{"formula": "gas-phase protolysis Pt(MeCp)(CH3)3 + HCl → Pt(MeCp)(CH3)2Cl + CH4", "xc": "ωB97X-D3(BJ)", "reaction entropy change ΔS at 298 K and a pressure of 1 bar [J/(mol K)]": -7.4}
{"formula": "protonolysis reaction Ga(CH3)I2(g) + HI(g) → GaI3(g) + CH4(g)", "xc": "ωB97X-D3(BJ)", "reaction entropy change ΔS at 298 K and a pressure of 1 bar [J/(mol K)]": -30.8, "ZPE contribution to the enthalpy of reaction [kJ/mol]": 10.8}
{"formula": "vapor-phase conversion of HfH3(CH3O) and AlH3 into HfH4 and AlH2(CH3O) by exchange of ligands", "xc": "ωB97X-D3(BJ)", "reaction entropy change ΔS at 298 K and a pressure of 1 bar [J/(mol K)]": -0.8, "ZPE contribution to the enthalpy of reaction [kJ/mol]": 1.4}
{"formula": "the gas-phase protolysis W(CH3)5(NH2) + NH3 → W(CH3)4(NH2)2 + CH4", "xc": "ωB97X-D3(BJ)", "reaction entropy change ΔS at 298 K and a pressure of 1 bar [J/(mol K)]": -23.7, "ZPE contribution to the enthalpy of reaction [kJ/mol]": 4.5}